According to HSE06 on r²SCAN geometries, an O atom (bonded to 2 Ga and 1 Zn; 2.99 Å from the defect) at an O vacancy (charge 0; the missing O was bonded to 1 In, 2 Ga and 1 Zn; nearest metals Ga at 1.6 Å, In at 2.1 Å, Ga at 2.2 Å, Zn at 2.5 Å and Ga at 2.9 Å) in low-density a-InGaZnO4 (ρ = 4.75 g/cm³) (remark: such values missed their lab check; a learned potential made the glass) has a ¹⁷O quadrupolar coupling constant C_Q of 5.15 MHz.